First-principles data

crystal	symmetry	theory	result
FrZn₄P₃	P4/mmm, No. 123	DFT-r2SCAN	r²SCAN energy gap without spin-orbit interaction 0.35 eV
YGa₂Si	P4/mmm, No. 123	DFT-r2SCAN	g(EF) 0.38 per eV per atom
Li₂SrNpSe₄	P2/m, No. 10	DFT-r2SCAN	energy above the hull (EAH) 44 meV per atom; atomisation energy per atom 4.15 eV atom⁻¹; crystallographic density Dx 5.42 g cm⁻³; SOC-corrected formation energy -1.715 eV atom⁻¹
BaHo₂ZnO₅	Pnma, No. 62	DFT-r2SCAN	n-type DOS effective mass 0.89 m_e; conduction band effective density of states Nc at 300 K 2.1e+19 per cm³; splitting between the lowest and second-lowest conduction bands 0.00 eV; effective mass (holes) 1.1 m_e; hole density-of-states effective mass 1.8 m_e; effective density of states for holes at T = 300 K 5.9e+19 per cm³
LiLaCl₄	I4₁/a, No. 88	DFT-HSE06	theoretical band-gap energy 6.21 eV
SrLaN₄	C2, No. 5	DFT-r2SCAN	mean Bader charge on strontium atoms 1.50 e; mean Bader charge on lanthanum atoms 1.77 e; mean Bader charge on nitrogen atoms -0.82 e
CuMnIrO₆	C2/c, No. 15	r²SCAN+U shifted to the HSE06 gap	theoretical absorption onset relative to the band gap 0.02 eV; absorption threshold for vertical transitions at α = 10 μm⁻¹ 1.55 eV; absorption coefficient at 589 nm from direct transitions 64 per μm; ideal solar cell efficiency for a 0.5 μm thick absorber with direct absorption only 31.4 %
K2CaPaSe4	P2/m	r²SCAN+rVV10	zz component of the Ca electric-field-gradient tensor in its principal axis system 0.88 ×10²¹ V/m²; calcium electric field gradient (EFG) asymmetry parameter 0.03; unsigned quadrupole coupling constant (QCC) of Ca 0.871 MHz; Ca NQR frequency ν_NQR (highest line) 0.187 MHz